Computed values

Task: estimate the derived from DFT (r2SCAN) result for monoclinic Na₄MgIn₂TiSe₂S₆ (C2/m, #12).
Answer: band gap of the r2SCAN run from which G0W0 starts 1.22 eV

Task: estimate the r2SCAN result for orthorhombic LiSm₂YTe₅ (Fddd, #70) (remark: 4f moments left out).
Answer: magnetic moment 0.00 μB/atom

Q: What does r2SCAN give for CuCr5S8 (I-4m2)?
A: The formation energy is -0.95 eV/atom.

Q: What does r2SCAN+U give for orthorhombic YPtCrO₅ (P2₁2₁2₁, #19)?
A: The largest atomic moment is 2.39 μB, the magnetisation is 0.00 T and the lead of parallel spins over the best other order is -1 meV per magnetic atom.

Q: What does r2SCAN+rVV10 give for the (113) surface of ZrNbCo4Sn2 (P4/mmm)?
A: The surface energy is 2.33 J/m2.

Task: estimate the r2SCAN+rVV10 result for rhombohedral Ca₃LaSb₃ (R3c, #161).
Answer: magnetic moment 0.00 μB/atom

Task: estimate the r2SCAN result for monoclinic GdS₂ (gadolinium disulfide) (P2₁/c, #14).
Answer: gain of a spin spiral over the lowest collinear order 0.0 meV per magnetic atom, angle from collinear of the spiral's nearest spins that turn 0.00 ° and twist of the spin spiral 0 ° per nm

Q: What does r2SCAN+U+rVV10 give for monoclinic CrSnF₇ (P2/c, #13)?
A: The lead of parallel spins over the best other order is -4 meV per magnetic atom.

Task: estimate the r2SCAN+U result for O3-lithium chromium oxide.
Answer: calculated least direct gap 3.48 eV

Q: What does r2SCAN give for Ag2Hg2GeO5 (C2)?
A: The formation energy is -0.75 eV/atom.

Task: estimate the HSE06 result for monoclinic Be₂B₂O₅ (C2, #5).
Answer: calculated least direct gap 8.17 eV

Q: What does HSE06 give for FeIn2AlO6 (P-6m2)?
A: The volume is 11.3 Å³/atom.